formula & symmetry & case & theory & lattice constant a [Å] & unit-cell edge length c [Å] & ρ$_{calc}$ [g/cm3] & mean NN distance [Å] & avg. NN distance at the Na site (12 neighbors) [Å] \\
\hline
Na$_{2}$AlF$_{6}$ & P$\bar{3}$m1, no. 164 & at p = 15 GPa & GGA-PBEsol & 5.041 & 3.795 & 3.717 & 1.885 & 2.445 \\